Simulation summary

- Sb₄SeS₃Te₂ [No. 6]: r2SCAN+D4 orientationally averaged effective hole mass (harmonic average) 0.342 m₀, alloy formation enthalpy from the R3m parent compounds Sb₂Se₂Te and Sb₂S₂Te -7.161 meV per atom